Calculated properties

[HSE06 on r²SCAN geometries] amorphous InGaZnO4 (cooled at 3 K/ps), O atom (bonded to 3 In and 1 Zn; 3.37 Å from the defect) at an O vacancy holding two H (charge 0; as two H on metals; the missing O was bonded to 2 In and 1 Ga; nearest metals Ga at 1.9 Å, In at 2.0 Å, In at 2.5 Å, Zn at 3.1 Å and Ga at 3.4 Å) (remark: such values missed their lab check; a learned potential made the glass): ¹⁷O NMR quadrupolar coupling parameter C_Q = 2.74 MHz